Simulation summary

At the ωB97X-D3(BJ) level, the transition state for the gas-phase abstraction reaction WO₂Cl₂ + SiCl₃ → WO₂Cl + SiCl₄ (on the doublet potential energy surface) shows a breaking W–Cl bond length of 2.47 angstrom, a W-Cl Mayer bond order (breaking bond) of 0.54, an incipient Si–Cl bond distance of 2.28 angstrom and a Mayer bond order of the forming Si-Cl bond of 0.72.